First-principles data

Formula  Symmetry  Case  Theory  Remark  Result
Y2ScAlO6  P21/c  (010) surface, 5.5 Å film  r²SCAN  -  ionisation energy 6.00 eV
monoclinic SnPbSSe  Pm  isolated sheet, 2 layers  HSE  -  calculated band-gap energy 0.36 eV
monoclinic ScY₅P₂As₃Sb  Cm  -  r²SCAN  -  avg. distance from Sc to its 6 NNs 2.828 Å; avg. distance from Y to its 6 NNs 2.913 Å
cubic PdTi₆Sb  Pm3̄  -  HSEsol  -  K0 148 GPa
triclinic ordered Mg₀.₅Zn₀.₅Se  P1  substitutional Ga on the Zn site (Ga_Zn) (site 2 of 3), 1 in 6  LC-ωPBE  doubtful: a missing or small moment may come from starting with too little spin, or none  calculated largest energy gap near the Fermi level 3.384 eV; calculated occupied-unoccupied gap 0.000 eV; cell spin magnetic moment 0.000 Bohr magnetons; maximum local spin moment 0.000 Bohr magnetons
orthorhombic SnZn₄Au₃Ba₂  C222  substitutional Ag on the Zn site (Ag_Zn) (site 2 of 3), 1 in 12  GGA-PBEsol  -  density of states within about 0.4 eV of the Fermi energy 0.479 states/eV per atom
K3NbO2S2  Fmm2  (110) surface, 13.7 Å film  r²SCAN  -  surface energy 0.28 J m-2
orthorhombic Ag₃Ba₅  Fmmm  neutral interstitial Ba (Baᵢ), 32-atom cell, Ba-rich  BEEF-vdW  doubtful: it includes the strain energy of another functional's geometry  energy of formation 1.75 eV
CaPt2Ga2  P4/nmm  -  GGA-PBEsol  -  density of states within about 0.4 eV of the Fermi energy 0.413 states/eV per atom
Ca2VO3  Immm  N substituting for O (site 1 of 2), 1 in 24  r²SCAN+D3(BJ)-ATM  -  cell spin magnetic moment 1 Bohr magnetons; maximum local spin moment 2.331 Bohr magnetons
Pd4BiAs3  Imm2  (010) surface, 6.0 Å film  HSE  doubtful: it includes the strain energy of another functional's geometry  surface energy 1.03 J m-2
tetragonal CuUPO (100) surface  P4/nmm  3.7 Å film  rVV10  -  surface energy 1.30 J m-2
monoclinic AuPd  C2/m  substitutional Cu on the Au site (Cu_Au), 1 in 18  HSE  -  density of states within about 0.4 eV of the Fermi energy 0.455 states/eV per atom
tetragonal ordered Cd₀.₆Zn₀.₄Te (100) surface  I4̄m2  8.9 Å film  HSE  -  electron affinity χ 3.44 eV
orthorhombic Bi₃La₇N₂ (010) surface  Cmmm  12.7 Å film  r²SCAN  -  density of states within about 0.2 eV of the Fermi energy 0.773 states/eV per atom
Pb2CdSSe2  I4mm  -  PET-OMat-S (machine-learned potential)  without LO-TO splitting  highest-frequency Γ mode without LO–TO splitting 181 1/cm